Calculated properties

| formula | symmetry | method | largest atomic moment [μB] | magnetisation [T] | size of the spin polarisation at Fermi level [%] | lead of parallel spins over the best other order [meV per magnetic atom] |
|---|---|---|---|---|---|---|
| Ge2 Ni2 Pu1 | #139 | DFT-r2SCAN | 4.94 | 0.00 | 0.00 | -13 |